Simulation summary

Formula  Symmetry  System  Method  Remark  Result
As_Ni defect 0.3 Å beneath the Ni/Si-terminated (111) surface of NiSi  -  axis convention b < a < c, As relaxes away from the substitutional site  BEEF-vdW on rescaled rev-vdW-DF2 geometries  the same calculation in rev-vdW-DF2 missed its lab check on pure metals; reference state: metastable, as a structure with a displaced host atom lies over 1 eV lower  segregation energy (from the like site 4.0 Å deep, negative if this site is favored) -2.89 eV
perovskite SrTiO3 with 1 Ga for Ti and 1 interstitial H in 4 formula units  -  lowest arrangement found, stress-free, space group Pm, pseudocubic axes a ≤ b ≤ c, single domain at 0 K and fixed strain  PBEsol  the same calculation in r2SCAN+rVV10 missed its lab check; the cell is polar, so this may be a frozen ferroelectric's response; omits the quantum motion that keeps real SrTiO3 non-polar  permittivity between fields of ±1 MV/cm (along b) 116; polarization induced by 1 MV/cm (along b) 10.14 μC/cm²; energy density stored at 1 MV/cm (along b) 3.61 J/cm³
hydroxylated m-ZrO2(-111) surface (4.5 bridging OH/nm²)  -  reaction O-H* + MoO2Cl2 → O-MoO2Cl* + HCl at a full inhibitor layer of butylphosphonic acid (bound by BuPO3H2 + OH* → PC4H10O3* + H2O; 4.5 per nm²), less one molecule per cell,, 1.33 nm² supercell, gas pressure 10 Pa  transition-state theory on rev-vdW-DF2//r²SCAN+rVV10  not checked against measurements; from a constrained structure, not a true saddle; the reference layer relaxed to a lower form; with estimated vibrations  log10 of the net rate per site in s⁻¹, ignoring competing reactions (250 °C) -7.5; log10 of the net rate per site in s⁻¹, ignoring competing reactions (400 °C) -6.2; log10 of the net rate per site in s⁻¹, ignoring competing reactions (550 °C) -5.3
oxygen vacancy near the a-Al2O3/a-InGaZnO4 interface  -  z = 5.1 Å into a-InGaZnO4 (z = 0 at interface 1), bonding neighbors: 2 Ga, 2 Zn  HISS  one site in one model; one charge is only metastable; the glass itself may hold the carrier; includes a wider rearrangement of the stack; not converged with the cell's size; a lower structure may be missing; the same calculation in HSE06 missed its lab check  transition level above valence band of amorphous InGaZnO4 (+2/0) 3.86 eV
otherwise bare Si(001)-2×1 surface with a full top layer of Sb atoms  -  neutral Sn atom on Si's site, periodic surface cell, 2.36 nm²  HSE06-D3(BJ)//r²SCAN+rVV10  r2SCAN+rVV10 missed its lab check; includes a rearrangement of the surface  segregation energy from the ninth atomic layer to the third atomic layer (under a dimer row) (negative if favourable) 0.19 eV
diamond cubic Si  Fd-3m  interstitial C, charge +1, C2v symmetry  HSE06 at r²SCAN's lattice  -  bond length C-Si (the shortest at the defect, 64-site cell) 1.764 Å
β-Si3N4(0001) (6.0 NH2/nm², 6.0 NH/nm²)  -  N atom (in C6H20N4Ta; bonded to 2 H and Ta; accepting an H bond from N) of the adsorbed product of the step N-Ta(NMe2)4* + NH3 → N-Ta(NH2)(NMe2)3* + HNMe2 (earlier: Ta(NMe2)5 binds at N-H and loses NMe2 as HNMe2), adsorption density 0.67 nm⁻²  r²SCAN+rVV10  the product may have lower forms  bond length N-H 1.01 Å; bond length N-Ta 2.02 Å; hydrogen-bond length from H to its acceptor (accepted from N) 2.25 Å; height above the adsorbate-free surface's top heavy atom 2.5 Å
α-YC2  -  r²SCAN geometry  r2SCAN  -  product ρλ of resistivity and mean free path (constant mean free path, along a) 12.6 ×10⁻¹⁶ Ω m²; product ρλ of resistivity and mean free path (constant mean free path, along c) 8.12 ×10⁻¹⁶ Ω m²; product ρλ of resistivity and mean free path (constant mean free path, from the conductivity's mean over directions) 10.6 ×10⁻¹⁶ Ω m²
the gas-phase dissociative ionization e⁻ + OsMe3 → OsMe2 + CH3⁺ + 2 e⁻  -  -  B2GP-PLYP-D3(BJ)//ωB97X-D3(BJ)  not checked against measurements  thermochemical threshold energy at 0 K 12.39 eV
Sc_i in a-SiCN:H ([H] = 39 at.%)  -  averaged over the lowest-energy site in each cell  HSE06 on r²SCAN geometries  not checked against measurements; the glass is a bond-switching model  transition level above valence band (+3/+1) 0.65 eV; transition level above valence band (+1/0) 3.22 eV
BOC(CH3)(CHC(CH3)(O))/Ni(111)  -  -  rev-vdW-DF2  this method missed its lab check; some starts fell apart, so it may be short-lived  formation energy (against BH3(g), H2O(g), CH4(g) and H2(g)) 2.54 eV
α-cristobalite SiO2(101) with 4.9 single silanols per nm²  -  band of the bend of CH bonded to two C and Ru (mixed with the C-C stretch of CH bonded to two C and Ru; the 4th highest in wavenumber of 5 such; 2 modes per cell) at the reacting site after the step O-H* + RuCp2 → O-Ru(C5H5)* + CpH, 1.6 nm² cell  PBEsol  not checked against measurements; the product may have lower forms; rough, from few k-points  infrared intensity (per cell, summed over both in-plane directions) 23 km/mol
LiIrIn2  Fm-3m  -  RPBE + Boltzmann transport  the same calculation in r2SCAN missed its lab check  phonon-limited resistivity at 295 K 10.7 μΩ cm; phonon-limited resistivity at 373 K 13.7 μΩ cm; phonon-limited resistivity at 673 K 24.9 μΩ cm
a Ga dangling bond (backed by three N) near the interface of SiO2 on the polar faces of Al0.25Ga0.75N  -  0.5 Å into the Al0.25Ga0.75N from interface 1, the metal face, (0001), of Al0.25Ga0.75N against SiO2  HISS  one site in one model; shallow levels aren't counted  stable charge with the Fermi level at the VBM of Al0.25Ga0.75N 1 e; stable charge with the Fermi level at the CBM of Al0.25Ga0.75N -1 e
a polycrystalline fluorite CoSi2 interconnect line with a 1 nm nonconducting liner  -  trench twice as deep as wide, 295 K, diffuse walls, grains as long as the conductor is wide  r²SCAN + a Boltzmann-Landauer line model  not checked against measurements; some of the line model's inputs missed their lab checks; the grain boundaries' resistance may not be converged; a grain boundary is taken without spin, though a magnetic state lies lower; the grain boundaries' resistance may depend on the cell  resistance per length (8 nm wide trench) 6480 Ω/μm; resistance per length (10 nm wide trench) 3030 Ω/μm; resistance per length (15 nm wide trench) 841 Ω/μm; resistance per length (20 nm wide trench) 360 Ω/μm; resistance per length (50 nm wide trench) 31.3 Ω/μm; resistance per length (12 nm wide trench) 1680 Ω/μm
exchange reaction Pt(CH3)2(CO)2(g) + Si2H6(g) → PtH(CH3)(CO)2(g) + CH3SiH2SiH3(g)  -  -  PW6B95-D3(BJ)//ωB97X-D3(BJ)  not checked against measurements  reaction enthalpy at 298 K -39.9 kJ/mol
an isolated pair of neutral Sc and Ir atoms  -  lowest electronic state found, head-on collision, by centre-of-mass energy  scalar-relativistic Hartree-Fock  not checked against measurements; lacks spin-orbit coupling, which matters here  distance of closest approach (at 3 eV) 1.734 Å; distance of closest approach (at 10 eV) 1.512 Å; distance of closest approach (at 30 eV) 1.310 Å; distance of closest approach (at 100 eV) 1.068 Å
wurtzite Al0.67Sc0.33N doped with 16.7% B on the cation sites  -  zero stress, single Al24Sc16B8N48 SQS, monodomain state  r²SCAN+rVV10  this method missed its lab check  piezoelectric constant d33 21.3 pm/V; piezoelectric constant d31 -7.4 pm/V; piezoelectric constant d15 -1.8 pm/V; piezoelectric constant d33,f of a clamped film (along c) 12.19 pm/V
pristine molybdenum (110) substrate  -  surface Mo atom (bonded to 10 Mo, and to N and Hf of the adsorbate; 0.2 Å above the adsorbate-free surface's top heavy atom) beside the adsorbed product of the step Hf(NMe2)4 → Hf(NMe2)3* + NMe2*, adsorption density 0.89 nm⁻²  PBEsol ΔSCF on r²SCAN+rVV10 geometries  its lab check passed, but had no case like this; the product may have lower forms  core-level Mo 3d5/2 binding energy (from the Fermi level, calibrated to one measured line) 227.85 eV; core-level Mo 3d5/2 binding-energy shift (relative to the substrate's own line) -0.05 eV
pristine (0001) facet of Ru  -  ordered monolayer of the sulfonic acid C4H10O3S (R-SO3H → RSO3* + ½ H2, R = butyl), grafting density 3.17 molecules/nm², 1 per simulation cell  rev-vdW-DF2  not checked against measurements  reaction energy per molecule (from the uncoated surface and the gas, negative if favourable) -2.05 eV; reaction energy per area (from the uncoated surface and the gas, negative if favourable) -6.5 eV/nm²; work function of the uncoated surface 5.38 eV
FeB-type TiSi  -  -  RPBE  not checked against measurements  electron-phonon coupling constant λ 0.117; transport electron-phonon coupling constant λ_tr (along a) 0.117; transport electron-phonon coupling constant λ_tr (along b) 0.121; transport electron-phonon coupling constant λ_tr (along c) 0.116; logarithmic average phonon energy ω_log 28.5 meV
gaseous IrO  -  name: iridium monoxide  ωB97M-V//ωB97X-D3(BJ)  -  Ir 6s share of the extra electron's orbital in the relaxed anion 74 %; Ir 5d share of the extra electron's orbital in the relaxed anion 20 %; root-mean-square radius of the extra electron's orbital in the relaxed anion 1.8 Å
InGaZnO4  P2/m  pair made of a vacancy on the O sublattice and O-site N, ordered cations, ground-state configuration in each charge state  HSE06  its two charges lie on unlike sites or axes; not checked against measurements  transition level above the valence band top at a hydrostatic volume change of -1.5% (+1/-1) 2.835 eV; transition level above the valence band top at a hydrostatic volume change of +1.5% (+1/-1) 2.939 eV; transition level above the valence band top at -2% biaxial strain in the (001) plane (+1/-1) 2.734 eV; transition level above the valence band top at -1% strain under uniaxial stress along [100] (+1/-1) 2.842 eV; transition level above the valence band top at +1% strain under uniaxial stress along [100] (+1/-1) 2.936 eV
gas-phase electron-impact dissociative ionization e + SnF2(OH)2 → SnF(OH)2⁺ + F + 2e  -  -  r²SCAN-D4//ωB97X-D3(BJ)  not checked against measurements  thermochemical threshold energy at 0 K 13.39 eV
TiO2 with a rutile-type crystal structure  -  (100) film at -3% biaxial strain, space group Pnnm, the ideal rutile cell's axes  PBEsol  the same calculation in r2SCAN+rVV10 missed its lab check; r2SCAN+rVV10 missed a lab check of how strain shifts anatase's soft mode; undoped rutile TiO2 comes out much too soft  soft-mode frequency along a 107 cm-1; soft-mode frequency along b 147 cm-1; soft-mode frequency along c 150 cm-1; soft-mode share of the ionic permittivity along a 0.98; soft-mode share of the ionic permittivity along b 0.96; soft-mode share of the ionic permittivity along c 1
HfNi4As2  P42/mnm  r²SCAN geometry  PBEsol + Boltzmann transport with a constant relaxation time  the same calculation in r2SCAN missed its lab check on Hall coefficients for a constant mean free path  ordinary weak-field Hall coefficient at 295 K (negative if electron-like) (field along a) 1.34 ×10⁻¹⁰ m³/C; ordinary weak-field Hall coefficient at 295 K (negative if electron-like) (field along c) 2.63 ×10⁻¹⁰ m³/C; ordinary weak-field Hall coefficient at 295 K (negative if electron-like) (averaged over directions) 1.77 ×10⁻¹⁰ m³/C
interstitial hydrogen at the coincidence boundary between the (110) face of tetragonal MoSi2 and the N-terminated TiN(111) surface  -  one impurity atom per 0.71 nm², near-coincidence match of 4:9 surface cells, in-plane rotation 0.1°, misfit accommodated by straining TiN 0.9% and 0.6%  r2SCAN  not checked against measurements; an idealized interface, with no sites tried inside the TiN; the fracture surfaces are metastable  free-surface segregation energy from an interstitial site in bulk MoSi2 (negative if bound) (solute on the MoSi2 fracture surface) -2.12 eV
clean Si0.5Ge0.5(100)-p(2×2) with buckled dimers  -  reaction Ge2H6 → GeH2* + H* + GeH3* (in which further bonds part too), simulation cell cross-section 1.22 nm²  rev-vdW-DF2//r²SCAN+rVV10  r2SCAN+rVV10 missed its lab check on barriers; a lower path may exist; one random arrangement of the alloy  activation barrier (from the adsorbed state) 0.65 eV; transition-state energy (relative to the separated reactants) 0.06 eV
C2H2 adsorbed on Rh(111) with a precoverage of 4.0 CH3C nm⁻²  -  cell cross-section 1.01 nm^2  rev-vdW-DF2  this method missed its lab check on clean surfaces  adsorption energy (negative if bound) -2.71 eV; change in adsorption energy from the clean surface (positive if weaker) 0.14 eV
gas-phase reaction HN(CH3)2 + cyclo[OSiH2OSiH2OSiH2OSiH2] → CH3N(CH3)SiH2OSiH2OSiH2OSiH2OH  -  second reactant: a molecular model of a siloxane ring of four Si; surface modeled: silica  ωB97M-V//ωB97X-D3(BJ)  not checked against measurements  reaction enthalpy at 298 K 29.1 kJ/mol; Gibbs energy of reaction at 100 °C and 1 bar 87.2 kJ/mol; Gibbs energy of reaction at 200 °C and 1 bar 103.2 kJ/mol; Gibbs energy of reaction at 300 °C and 1 bar 119.1 kJ/mol; Gibbs energy of reaction at 400 °C and 1 bar 134.8 kJ/mol
gas-phase dissociative ionization e⁻ + SnMe3(dmae) → SnMe3 + dmae⁺ (rearranged) + 2 e⁻  -  dmae: 2-dimethylaminoethoxo  ωB97M-V//ωB97X-D3(BJ)  not checked against measurements  thermochemical threshold energy at 0 K 8.47 eV
gas-phase dissociative electron attachment e⁻ + ZrF2(NMe2) → ZrF(NMe2) + F⁻  -  -  ωB97M-V//ωB97X-D3(BJ)  not checked against measurements; a ground state's spin is unsure  thermochemical threshold energy at 0 K 3.73 eV